Simulation summary

[optB88-vdW] FeCoPtNi (Pmmm), -0.8% biaxial strain in the (010) plane: volume = 12 Å^3/atom
[MACE-MPA-0 (machine-learned potential)] La2O3 (P6/mmm), +2% biaxial strain in the (0001) plane, other dimensions held: strain energy per atom = 10.20 meV/atom, avg. in-plane stress (+ = tension) = 3.441 GPa
[PBE] fcc nickel (remark: doubtful): ν_VRH = 0.295, longitudinal wave velocity of the polycrystalline aggregate = 5.996 km s⁻¹ [measured: Poisson's ratio 0.31 (293 K), longitudinal speed of sound 5.6 km/s (approximate)]
[HSE06@PBE] Tl₃AsSe₂S (Cm), (001) plane strained biaxially by +2.25%: calculated band gap E_g = 0.7 eV
[PBE] FeNiB (Ima2), (001) plane strained biaxially by +3.6%: volume = 9 Å^3/atom
[Stillinger-Weber (force field)] Zn₂STe (P6₃mc) (remark: without LO-TO splitting): highest optical phonon frequency at Γ = 419 1/cm
[HSE06@PBE] scheelite-type NaO4I (I41/a), +3% biaxial strain in the (001) plane, other dimensions held: calculated band gap E_g = 4.0 eV
[r2SCAN] Sr2HfLaO6 (Fm-3m): volume = 16 Å^3/atom
[LDA] Ir₂Au₂Ga₃Al₃ (Pm): unit cell dimension a = 5.179 Å, b = 4.230 Å, unit cell dimension c = 7.352 Å, density = 11.02 g cm⁻³, mean nearest-neighbour (NN) spacing = 2.509 Å, β (conventional cell) = 91.45 °
[SevenNet-l3i5 (machine-learned potential)] Nb₆CoCu (Pm3̄), +0.8% strain applied along the [001] axis: volume = 17 Å^3/atom
[PBEsol+SOC] WGeSi (I4mm), 12 GPa: average DOS within approximately ±0.2 eV of the Fermi level = 0.126 states/eV per atom
[PBEsol] Ga2BP3 (P3m1) (remark: doubtful): static relative permittivity = 12